r2SCAN run on Hf-Zr-Zn compound Hf5ZrZn4 (space group P4/mmm, no. 123) finished: Fermi-level DOS including spin-orbit effects = 0.49 per eV per atom, E_coh with spin-orbit coupling = 4.34 eV per atom
r2SCAN+U run on cobalt(II) fluoride (space group Pbcn, no. 60) finished: me* along c = 22 mₑ, electron effective mass along a = 34 mₑ